Within DFT (PBEsol), the band of the bend of SiH bonded to three Si (8 modes per cell) at the reacting site after the step Si-H* + MoCl5 → Si-MoCl4* + HCl on H–Si(100)(2×1) with one Si–H bond per dimer atom (in-plane cell area of 1.2 nm²) (remark: the product may have lower forms) is found to have an intensity-weighted average harmonic wavenumber of 586 cm-1.
Within r2SCAN+rVV10, the band of the Si-N stretch of NH2 bonded to Hf and Si (mixed with the motion of the slab's own bonds; 2 modes per cell) at the reacting site after the step N-H* + HfCl4 → N-HfCl3* + HCl on α-cristobalite SiO2(101) surface with 4.9 NH2/nm² (in-plane cell area of 1.6 nm²) (remark: such values missed their lab check in r2SCAN+rVV10; one of several forms of this termination; the product may have lower forms) is found to have an intensity-weighted average harmonic wavenumber of 833 cm-1 and an ω_harm (D in place of H) of 814 cm-1.